isolated neutral He–Zn diatomic system, lowest state found, head-on (180° c.m. scattering), c.m. energies by scalar-relativistic r2SCAN (remark: not checked against measurements) → distance of closest approach at 1000 eV 0.2253 Å, distance of closest approach at 3000 eV 0.126 Å
amorphous HfO2 with 6.7 OH/nm², reaction O-H* + Ru(EtCp)2 → O-Ru(EtCp)* + EtCpH (Ru(EtCp)2 = bis(ethylcyclopentadienyl)ruthenium), surface cell area 1.19 nm², p = 10 Pa by transition-state theory on r2SCAN+rVV10 (remark: not checked against measurements; one patch of a glass that a learned potential made) → Ea for desorption of the gaseous product (Arrhenius, 250 °C) 1.26 eV, log10 of the prefactor of desorption of the gaseous product in s⁻¹ at 250 °C 18.7, log10 k_des (k_des in s⁻¹) for the gaseous product at 250 °C 6.6
Si0.5Ge0.5(100)-(2×1), with one Cl on each dimer atom, etch step (*Ge)(*Si)(*SiCl)GeCl + HCl(g) → (*Si)(*SiCl)GeCl2 + *GeH (HCl breaking the Ge-Ge back bond), at the Ge that starts bonded to Cl at 2.16, Si at 2.40, Si at 2.47 and Ge at 2.44 Å, whose 2.44 Å bond breaks, 1.22 nm² cell by transition-state theory on rev-vdW-DF2//r2SCAN+rVV10 (remark: r2SCAN+rVV10 missed its lab check on barriers; a lower path may exist; one random arrangement of the alloy) → common logarithm of the rate in s⁻¹ per empty site for crossing the barrier from the gas at 1 Torr and 25 °C -23.0, common logarithm of the rate in s⁻¹ per empty site for crossing the barrier from the gas at 1 Torr and 250 °C -12.0, common logarithm of the rate in s⁻¹ per empty site for crossing the barrier from the gas at 1 Torr and 600 °C -6.0, decadic logarithm of the barrier-crossing rate constant in s⁻¹ from the adsorbed state at 25 °C -16.3
reaction Ru(C2H5)Cp(CO)2(g) + 19 O3(g) → Ru(s) + 7 CO2(g) + 2 CO(g) + 19 O2(g) + 5 H2O(g) by CCSD(T) with measured sublimation enthalpies → ΔH(298 K) of reaction -69.56 eV
the gas-phase reaction NiO → Ni + O by RPBE//PBE0-D3(BJ) (remark: not checked against measurements; a ground state's spin is unsure) → molar enthalpy of reaction at 298 K 434.9 kJ/mol
single Ni atom on S-deficient freestanding monolayer 1H-MoS2, one S atom removed from the top surface, relaxed adsorption geometry, approach from above, periodic sheet of 80 atoms by r2SCAN+rVV10 → energy of the highest occupied state referenced to the atom-side vacuum level -5.96 eV, E_LUMO vs. vacuum level on the side with the atom -4.60 eV
polar orthorhombic (Pca21) HfO2 with La on 3.12% of the cation sites and Nb on 3.12% of the cation sites, at zero stress, single quasirandom Hf30LaNbO64 supercell without domain walls, tensor axes: 1 long axis, 3 along P (P = 0 in fluorite) by GGA-PBEsol (remark: not checked against measurements) → piezoelectric stress coefficient e33 -1.43 C/m2, piezoelectric stress coefficient e31 -1.76 C/m2, piezoelectric stress coefficient e32 -1.44 C/m2, piezoelectric stress coefficient e15 -0.24 C/m2, piezoelectric stress coefficient e24 0.73 C/m2
reaction NiHF(g) + e⁻ → NiH⁺(g) + F⁻(g) + e⁻ by B2GP-PLYP-D3(BJ)//ωB97X-D3(BJ) (remark: not checked against measurements) → thermochemical onset at 0 K 9.53 eV